DFT results

* Li₃Sn in Fm3̄m: DFT (PBEsol) bulk modulus 31 GPa
* Al3NO7 in R3m: MACE-MPA-0 (machine-learned potential) bulk modulus 115 GPa
* Ca₂CrO₃Cl in P4/nmm: rVV10 bulk modulus 83 GPa
* Sc₄CAs₂ in I4/mmm: DFT (PBEsol) bulk modulus 98 GPa
* PdHgIn4 in P4/mmm: PET-OMat-S (machine-learned potential) bulk modulus 43 GPa
* WMo2S2Se4 in Cm: PET-OMAD-S+D3(BJ) (machine-learned potential) bulk modulus 74 GPa
* Fe7Si in I4/mmm: DFT-LDA bulk modulus 251 GPa
* tantalum digermanide in Pnma: MACE-MPA-0 (machine-learned potential) bulk modulus 171 GPa